Calculated properties

compound, space group, method, remark, result
Gd3SnO, Pm-3m, DFT (PBEsol), -, lattice constant a 4.763 Å; density 9.319 g/cm³; mean distance to the nearest neighbour 2.579 Å
Al2AsS6SbSe2, P1, hybrid DFT (HSE06), doubtful, hole mass (harmonic mean over directions) 1.592 m_e
CdMg2S4Sn, C2/m, DFT (PBEsol), -, mean electron mass 0.32 electron masses
C6HF2N3O6, C2, r2SCAN+rVV10, -, mean electron mass 4.18 electron masses